DFT results

orthorhombic CuGe2As3 (Imm2, No. 44), (100)-oriented surface, 7.9 Å thin film by TM => vacuum work function 4.83 eV
α-B, Mn on a lattice site (6-fold site), 1 in every 48 substituted by PBE0 => calculated largest gap near EF 2.099 eV, calculated energy gap between occupied and unoccupied states 2.099 eV; vs measured: undoped B (phase not stated): band gap = 1.56 eV
orthorhombic MgAg2InF7 (Imma, No. 74), Hg substituting for In, 1 in every 4 substituted by r2SCAN+D3(BJ) => substitution energy 5.14 eV
CaPtCuGa2 (I-4m2) by r2SCAN+SOC (remark: doubtful: it includes the strain energy of another functional's geometry) => formation enthalpy -0.60 eV per atom
rock-salt ZrN (Fm-3m), (110) surface, 9.7 Å film by MVS => vacuum work function 2.34 eV; vs measured: ZrN (Fm-3m): work function = 3.9 eV
rhombohedral ZnIn2SnO6 (R3, No. 146), Bi substituting for Sn, 1 in every 7 substituted by HSE06 (remark: doubtful) => total spin magnetic moment of the cell 1 μ_B
rhombohedral YBr3 (R-3, No. 148), isolated sheet, 4-layer slab by MS-B86bl => ionization potential 7.49 eV
triclinic CaGa4 (P-1, No. 2), neutral Ga vacancy (site 1 of 2), simulation box of 25 atoms by HSE06 => electronic DOS in a window of about ±0.4 eV centered on the Fermi energy 0.223 states/eV per atom
monoclinic Ag7Cu2 (C2/m, No. 12), (100)-oriented surface, 13.0 Å thin film by HSE12s => calculated bandgap 0.00 eV
hexagonal CaPt3Al2 (P6/mmm, No. 191) by vdW-DF2 (remark: doubtful) => electronic DOS in a window of about ±0.4 eV centered on the Fermi energy 0.303 states/eV per atom
rhombohedral Ta3Nb3Pt2 (R32, No. 155) by HISS => electronic DOS in a window of about ±0.4 eV centered on the Fermi energy 0.730 states/eV per atom
monoclinic Sr2Sc2O5 (C2/m, No. 12) by r2SCAN => hole conductivity effective mass (directional harmonic mean) 1.456 m_0